When interstitial S in NiSi in Pnma is calculated with PBEsol + defect scattering theory (remark: not checked against measurements; a host atom left its site as it relaxed), the average residual resistivity per at.% over crystal directions, dilute limit is 35.6 μΩ cm per at.%. We ran transition-state theory on r²SCAN+rVV10 on the reaction O-H* + MoCl5 → O-MoCl4* + HCl at a full inhibitor layer of methanesulfonic acid (bound by MeSO3H + OH* → CH3SO3* + H2O; 3.4 per nm²) on OH-terminated amorphous SiO$_{2}$ (4.1 OH nm⁻²) (10 Pa gas pressure, 1.45 nm² cell) (remark: not checked against measurements; a higher saddle may lie on the way; one patch of a glass that a learned potential made; the slab has a lower form; with estimated vibrations) and found that its log10 of the first-order pre-exponential factor for reaction of the adsorbed species in s⁻¹ at 400 °C is 13.2 and its base-10 logarithm of the unimolecular rate constant from the adsorbed state in s⁻¹ at 400 °C is -7.1. We ran optB88-vdW//rev-vdW-DF2 on the reaction CH3C(CH)(CH3)NH2* → CH3C(C)(CH3)NH2* + H* on Ir(111) (remark: not checked against measurements) and found that its reaction energy for separately adsorbed reactants and products is -0.09 eV. We ran r²SCAN+rVV10 on perovskite SrTiO3 with 1 Hf for Ti in 4 formula units ((110) film at -2% biaxial strain, space group P1) (remark: not checked against measurements; for one orientation of the dopants) and found that its max. O displacement from ideal site is 0.33 Å. We ran PBE0-D3(BJ) on the gas-phase reaction GaH2(OSiMe3) → GaH2 + OSiMe3 (remark: not checked against measurements) and found that its BDE_298 is 445.1 kJ mol⁻¹ and its reaction entropy at 298 K and 1 bar is 162 J/(mol K). When the gas-phase dissociation CF3CH=CF2⁻ → CF3CHCF⁻ + F (parent molecule: 1,1,3,3,3-pentafluoropropene) is calculated with ωB97M-V//ωB97X-D3(BJ) (remark: not checked against measurements), the ΔE$_{diss}$(0 K) is 3.11 eV. When the dissociation of adsorbed COOH into adsorbed CO$_{2}$ and H on Rh(111) is calculated with RPBE//rev-vdW-DF2 (remark: not checked against measurements), the reaction energy for separately adsorbed reactants and products is -0.26 eV. We ran transition-state theory on optB88-vdW//r²SCAN+rVV10 (no better than guessing on published processes) on the initial uptake of Mo(C6H6)2 after the inhibitor acetylacetone (enol) (100 Pa; a full layer wherever it stays) on bare Mo(110) versus amorphous Si$_{3}$N$_{4}$ with 4.3 NH$_{2}$ and 4.3 NH per nm² (under 10 Pa of precursor) (remark: r2SCAN+rVV10 missed its lab check on sticking probabilities; first steps on ideal surfaces, not a film's selectivity; one patch of a glass that a learned potential made; the slab has a lower form; this approach missed its lab check on selectivity; uptake on Mo(110) is rough; uptake on Si3N4 may be too low) and found that its log10 of the uptake rate ratio of Mo(110) to Si$_{3}$N$_{4}$ at 150 °C is -6.9, its log10 of the uptake rate ratio of Mo(110) to Si$_{3}$N$_{4}$ at 250 °C is -4.9 and its log10 of the uptake rate ratio of Mo(110) to Si$_{3}$N$_{4}$ at 350 °C is -3.6.